PbCd2SnS4 (Pmmm)
functional: LAK
density of states within about 0.2 eV of the Fermi energy: 0.128 states/eV per atom